Computed values

Crystal & Symmetry & Case & Method & Remark & Result \\
\hline
CsCl-type RuV & - & - & TPSS & - & DOS within ~0.2 eV of EF 1.560 states/eV per atom; mean magnitude of the group velocity on the Fermi surface 3.106 10⁵ m/s \\
ZrTe & P-6m2 & - & PBE+SOC & doubtful & DOS within ~0.2 eV of EF 0.138 states/eV per atom \\
GaBAs2 & P-4m2 & +1.2% isotropic strain within the (001) plane & HSE & - & theoretical Eg 1.38 eV \\
ordered Sr0.5Ca0.5S & P4/mmm & - & GGA-PBE & doubtful: it includes the strain energy of another functional's geometry & alloy formation enthalpy from the Fm-3m parent compounds CaS and SrS 29.14 meV per atom \\